zirconium vanadium germanide Zr2V2Ge3 [C2/m, monoclinic] | N12 | electronic DOS in a window of about ±0.2 eV centered on the Fermi energy 0.558 states/eV per atom